Calculated properties

Calculations on the (110) surface of IrCoAl2 [P4/mmm] (4.1 Å film) with PBEsol+DMFT yield a maximum long-time d-shell magnetic moment in the paramagnetic phase of 0.756 μ_B, a highest instantaneous on-site magnetic moment of the d electrons of 1.487 μ_B and a quasiparticle mass enhancement factor m*/m_b of 2.336.

Calculations on a neutral vacant Fe site (8-fold site) in Co₄Fe₃Si [I4/mmm] (supercell size: 32 atoms) with PBEsol+DMFT yield a maximum long-time d-shell magnetic moment in the paramagnetic phase of 2.541 μ_B and a highest instantaneous on-site magnetic moment of the d electrons of 2.763 μ_B.

With PBEsol+DMFT, we obtain for a Zn substitutional on Ni in Ni₃Mg₂As [R3̄m] (1 of 12 replaced) a maximum long-time d-shell magnetic moment in the paramagnetic phase of 0.071 μ_B and a highest instantaneous on-site magnetic moment of the d electrons of 0.939 μ_B.

With PBEsol+DMFT, we obtain for a (110)-oriented surface of GaMoO₄ [I4₁md] (film 4.6 angstroms in thickness) a maximum long-time d-shell magnetic moment in the paramagnetic phase of 0.773 μ_B and a highest instantaneous on-site magnetic moment of the d electrons of 1.651 μ_B.

Calculations on a (112̄0)-oriented surface of CuCoSr₂P₂ [P6̄m2] (film 3.9 angstroms in thickness) with PBEsol+DMFT yield a maximum long-time d-shell magnetic moment in the paramagnetic phase of 1.891 μ_B and a highest instantaneous on-site magnetic moment of the d electrons of 2.002 μ_B.

Calculations on a sheet of VOBr2 [Immm] (3 layers) with PBEsol+DMFT yield a maximum long-time d-shell magnetic moment in the paramagnetic phase of 1.079 μ_B and a highest instantaneous on-site magnetic moment of the d electrons of 1.691 μ_B.

Calculations on a neutral Ga vacancy in Fe2NiGa [P4/mmm] (32-atom cell) with PBEsol+DMFT yield a maximum long-time d-shell magnetic moment in the paramagnetic phase of 2.023 μ_B and a highest instantaneous on-site magnetic moment of the d electrons of 2.448 μ_B.

Calculations on Ni₄VSi₃ [P4/mmm] with PBEsol+DMFT yield a maximum long-time d-shell magnetic moment in the paramagnetic phase of 0.730 μ_B, a highest instantaneous on-site magnetic moment of the d electrons of 1.994 μ_B and a quasiparticle mass enhancement factor m*/m_b of 1.482.

Calculations on a Pt substitutional on Fe (next to 4 Fe and 4 Ga) in Ga₂Co₃Fe₃ [Pmmm] (16.7% Pt doping) with PBEsol+DMFT yield a maximum long-time d-shell magnetic moment in the paramagnetic phase of 2.536 μ_B and a highest instantaneous on-site magnetic moment of the d electrons of 2.749 μ_B.

With PBEsol+DMFT, we obtain for Ni₄Pt₂Co [P1̄] a maximum long-time d-shell magnetic moment in the paramagnetic phase of 1.282 μ_B, a highest instantaneous on-site magnetic moment of the d electrons of 1.780 μ_B and a quasiparticle mass enhancement factor m*/m_b of 2.424.

Calculations on a neutral vacant Mn site in Cr₂MnSe₄ [P1̄] (supercell size: 28 atoms) with PBEsol+DMFT yield a maximum long-time d-shell magnetic moment in the paramagnetic phase of 4.443 μ_B and a highest instantaneous on-site magnetic moment of the d electrons of 4.515 μ_B.

Calculations on CoV₂BaO₈ [P3̄] with PBEsol+DMFT yield a maximum long-time d-shell magnetic moment in the paramagnetic phase of 1.020 μ_B and a highest instantaneous on-site magnetic moment of the d electrons of 1.568 μ_B.